Calculated properties

The reaction Ga* + 3 F* + 2 CH3SH(g) → Ga vacancy + GaF(SCH3)2(g) + 2 HF(g) at a top Ga atom (originally bonded to 3 F and 2 O) on fluorinated (010)-oriented beta-phase Ga2O3, fluorine areal density 11.6×10¹⁴ cm⁻² (1.37 nm² surface cell) was studied in RPBE//r2SCAN+rVV10 (remark: r2SCAN+rVV10 missed its lab check on which materials etch; the surface is metastable, as it has a lower form), where its overall reaction energy per atom removed equals 1.86 eV.
The reaction Zr* + 4 F* + CH3OH(g) → ZrF3(OCH3)(g) + HF(g) at the added Zr atom (originally bonded to 6 F) on β-ZrF4(100) bearing one additional ZrF4 unit (1.54 nm² surface cell) was studied in rev-vdW-DF2//r2SCAN+rVV10 (remark: r2SCAN+rVV10 missed its lab check on which materials etch), where its overall reaction energy per atom removed equals 1.68 eV.
Within HSE06-D3(BJ)//r2SCAN+rVV10, the reaction Hf* + 4 F* + 3 Si(CH3)3(OCH3)(g) → Hf vacancy + HfF(OCH3)3(g) + 3 SiF(CH3)3(g) at a top Hf atom (originally bonded to already come out onto the surface, 6.3 Å from its site, and has 6 F) on fluorinated monoclinic HfO2(-111), with 18.3 F per nm² (in a rebuilt form of the surface, 1.31 nm² cell) (remark: r2SCAN+rVV10 missed its lab check on which materials etch; the surface has many rebuilt forms, and lower ones may exist; the surface is metastable, as it has a lower form) is found to have an overall reaction energy per atom removed of 2.30 eV.
The reaction Al* + 3 F* + 3 C2H6(g) → Al vacancy + Al(C2H5)3(g) + 3 HF(g) at a top Al atom (originally bonded to 3 F and 3 O) on fluorinated α-Al2O3(0001) with 10.2×10¹⁴ F/cm² (reconstructed surface, 1.37 nm² cell) was studied in r2SCAN+rVV10 (remark: this method missed its lab check on which materials etch; the starting site has a lower form; the surface has many rebuilt forms, and lower ones may exist), where its overall reaction energy per atom removed equals 10.99 eV.
Within RPBE//r2SCAN+rVV10, the reaction Zr* + 4 F* + 2 SiI4(g) → Zr vacancy + ZrF2I2(g) + 2 SiFI3(g) at a top Zr atom (originally bonded to 6 F) on β-ZrF4(100) (1.54 nm² cell) (remark: r2SCAN+rVV10 missed its lab check on which materials etch) is found to have an overall reaction energy per atom removed of 0.40 eV.
The reaction Hf* + 4 CH3SH(g) → Hf vacancy holding 4 H + Hf(SCH3)4(g) at a top Hf atom (originally bonded to 6 O) on clean (-111) facet of m-HfO2 (1.31 nm² surface cell) was studied in rev-vdW-DF2//r2SCAN+rVV10 (remark: r2SCAN+rVV10 missed its lab check on which materials etch; the last uptake includes an O atom's return to its site), where its overall reaction energy per atom removed equals 1.14 eV.
Within ωB97M-V//r2SCAN+rVV10, the etch reaction CoCl2(s) + C2H6(g) → CoCl(C2H5)(g) + HCl(g) of CoCl2 bulk [R-3m] (remark: only r2SCAN+rVV10 has a lab check's verdict; another spin state is close in energy) is found to have an overall reaction energy per atom removed of 4.40 eV.
Within ωB97M-V//r2SCAN+rVV10, the etch reaction NiCl2(s) + 2 H2(g) → NiH2(g) + 2 HCl(g) of NiCl2 bulk [R-3m] (remark: only r2SCAN+rVV10 has a lab check's verdict; another spin state is close in energy) is found to have an overall reaction energy per atom removed of 5.45 eV.
Within rev-vdW-DF2//r2SCAN+rVV10, the reaction Sc* + 3 F* + 2 HNMe2(g) → Sc vacancy + ScF(NMe2)2(g) + 2 HF(g) at a top Sc atom (originally bonded to 5 F) on ScF3(100) at its fivefold site (1.62 nm² surface cell) (remark: r2SCAN+rVV10 missed its lab check on which materials etch; the vacancy's form may be peculiar to r2SCAN+rVV10) is found to have an overall reaction energy per atom removed of 7.54 eV.
Within HSE06-D3(BJ)//r2SCAN+rVV10, the reaction Al* + 3 F* + 3 Si(CH3)3(OCH3)(g) → Al vacancy + Al(OCH3)3(g) + 3 SiF(CH3)3(g) at a top Al atom (originally bonded to 4 F and 2 O) on AlOF in the amorphous phase (reconstructed surface, 1.39 nm² cell) (remark: r2SCAN+rVV10 missed its lab check on which materials etch; one site of one small amorphous model) is found to have an overall reaction energy per atom removed of 5.22 eV.
Within rev-vdW-DF2//r2SCAN+rVV10, the etch reaction 1/2 Y2O3(s) + 3 H(Me2amd)(g) → Y(Me2amd)3(g) + 1.5 H2O(g) (Me2amd = N,N'-dimethylacetamidinate) of Y2O3 bulk [Ia-3] (remark: only r2SCAN+rVV10 has a lab check's verdict) is found to have an overall reaction energy per atom removed of 2.04 eV.
Within HSE06-D3(BJ)//r2SCAN+rVV10, the reaction La* + 3 F* + 2 Hacac(g) → La vacancy + LaF(acac)2(g) + 2 HF(g) at a top La atom (originally bonded to 9 F) on LaF3(0001) surface (1.33 nm² surface cell) (remark: r2SCAN+rVV10 missed its lab check on which materials etch) is found to have an overall reaction energy per atom removed of 5.13 eV.